Formula	Symmetry	System	Theory	Remark	Result
tetragonal Bi₄Mg₂CaSrCs₄	I4̄2m	-	hybrid DFT (HSE06)	-	reciprocal of the direction-averaged inverse hole effective mass 0.709 m0; mixing energy relative to Cs₂SrMgBi₂ and Cs₂CaMgBi₂ in the P4̄m2 structure 0.718 meV/atom
SrCrMn2F8	Cmmm	-	DFT (LDA)	not the ground state; doubtful	reciprocal of the direction-averaged inverse hole effective mass 2.986 m0
tetragonal ZnK₃H₅	I4/mcm	-	r2SCAN+D3(BJ)	-	reciprocal of the direction-averaged inverse hole effective mass 1.745 m0
orthorhombic LaBrI₂	Cmcm	-	DFT (LDA)	-	reciprocal of the direction-averaged inverse hole effective mass 0.636 m0
orthorhombic Na₃Ba₂CaSb₂Bi	Amm2	-	DFT-PBEsol	-	reciprocal of the direction-averaged inverse hole effective mass 0.242 m0; mixing energy relative to Na₃Ba₃Sb₂Bi and Na₃Ca₃Sb₂Bi in the P6̄2m structure 2.510 meV/atom
tetragonal CdAg₂I₄	I4̄2m	-	hybrid DFT (HSE06)	-	reciprocal of the direction-averaged inverse hole effective mass 0.621 m0
orthorhombic KFr₃Br₃Cl	Amm2	-	DFT-PBEsol	doubtful	reciprocal of the direction-averaged inverse hole effective mass 1.178 m0
tetragonal Zn₂HgMg₂Se₅	I4̄m2	-	DFT (r2SCAN)	-	reciprocal of the direction-averaged inverse hole effective mass 0.419 m0
Zn5TeS2Se2	P1	-	WC	-	reciprocal of the direction-averaged inverse hole effective mass 0.281 m0
Rb2ZrCl4Br2	I4/m	-	DFT (r2SCAN)	doubtful	reciprocal of the direction-averaged inverse hole effective mass 1.899 m0
trigonal Sr₃As₂	P3̄m1	-	DFT-PBEsol	-	reciprocal of the direction-averaged inverse hole effective mass 0.256 m0; modulus of rigidity (Hill average) 17.62 GPa; modulus of elasticity (Hill average) 45.51 GPa; elastic modulus C11 68.02 GPa; elastic modulus C12 31.06 GPa
triclinic LaCsTeS	P1	-	DFT-PBEsol	-	reciprocal of the direction-averaged inverse hole effective mass 0.690 m0; mixing energy relative to CsLaS₂ and CsLaTe₂ in the R3̄m structure 24.38 meV/atom
K2Po	Fm-3m	-	WC	doubtful	reciprocal of the direction-averaged inverse hole effective mass 2.075 m0
tetragonal ZnHgCdMgS₄	I4̄	-	WC	-	reciprocal of the direction-averaged inverse hole effective mass 0.415 m0
tetragonal TaHfScO₆	P4₂nm	-	DFT-PBEsol	-	reciprocal of the direction-averaged inverse hole effective mass 2.101 m0; modulus of rigidity (Hill average) 99.76 GPa; modulus of elasticity (Hill average) 258.9 GPa; elastic modulus C11 268.7 GPa; elastic modulus C12 188.4 GPa
orthorhombic PbKF₂Br	Cmcm	-	hybrid DFT (HSE06)	doubtful	reciprocal of the direction-averaged inverse hole effective mass 2.117 m0
monoclinic Mo₄S₅Se₂Te	Pm	-	r2SCAN+D3(BJ)	-	reciprocal of the direction-averaged inverse hole effective mass 0.882 m0
GeSe	R-3m	sheet, 3 layers	LDA (VWN)	-	reciprocal of the direction-averaged inverse hole effective mass 0.258 m0
Sr2AsCl	R-3m	-	r2SCAN+SOC	-	reciprocal of the direction-averaged inverse hole effective mass 0.709 m0
Zn2HfGeO6	R3	-	DFT (LDA)	doubtful	reciprocal of the direction-averaged inverse hole effective mass 1.313 m0
monoclinic SbNSe	P2₁/c	-	rev-vdW-DF2	-	reciprocal of the direction-averaged inverse hole effective mass 0.265 m0
monoclinic AuAgCaGeS₂Se₂	C2	-	TM	-	reciprocal of the direction-averaged inverse hole effective mass 0.540 m0
CaMgMo2O8	P422	-	rSCAN	doubtful	reciprocal of the direction-averaged inverse hole effective mass 1.820 m0
orthorhombic MgCa₂AsSb	Cmc2₁	-	DFT (r2SCAN)	-	reciprocal of the direction-averaged inverse hole effective mass 0.701 m0
monoclinic AuAsO₄	C2/c	-	PBEsol+D3(BJ)	-	reciprocal of the direction-averaged inverse hole effective mass 2.389 m0
SbTeSe	C2/m	-	DFT (r2SCAN)	doubtful: the gap is so narrow that the bands may be inverted	reciprocal of the direction-averaged inverse hole effective mass 0.362 m0
monoclinic SnHf₂S₅Se	Cm	-	DFT (LDA)	doubtful	reciprocal of the direction-averaged inverse hole effective mass 0.522 m0
monoclinic CaLi₂Br₄	C2/m	-	LAK	doubtful	reciprocal of the direction-averaged inverse hole effective mass 1.223 m0
monoclinic SnGe₂Se₆	C2/c	-	PBEsol+D3(BJ)	doubtful	reciprocal of the direction-averaged inverse hole effective mass 1.205 m0
Hf2ZrTiSe8	C2/m	sheet, 2 layers	rVV10	-	reciprocal of the direction-averaged inverse hole effective mass 0.261 m0
rhombohedral Ca₂NaKBr₆	R3	-	mTASK	doubtful	reciprocal of the direction-averaged inverse hole effective mass 2.482 m0
GaAlS3	Pnma	-	rev-vdW-DF2	-	reciprocal of the direction-averaged inverse hole effective mass 2.830 m0